First-principles data

1. rhombohedral O3ScY (space group R3c), ε_[0001] = -0.75%, uniaxial: GGA-PBEsol mean atomic volume 12.6 Å³ per atom